Calculated properties

When a free-standing (201) film of 8 cation layers cut from antipolar orthorhombic (Pbca) Hf0.5Zr0.5O2 (indexed on a 10.0 × 5.2 × 5.1 Å cell, Hf and Zr in alternate planes, with 6 H2O taken up on each face per 75 Å² cell) is calculated with one-shot HSE06 on r2SCAN+rVV10 orbitals and geometries (remark: not checked against measurements; some molecules are loosely bound and turn easily; sensitive to the arrangement of H; the k-mesh can miss a band edge), the ionization energy of the surface with the higher vacuum level is 7.64 eV, the depth of the valence band maximum below the lower of the two surface vacuum levels is 7.41 eV, the depth of the conduction band minimum below the higher of the two surface vacuum levels is 1.92 eV, the electron affinity χ at the face with the lower vacuum level is 1.70 eV and the theoretical energy gap (counting any surface states) is 5.72 eV.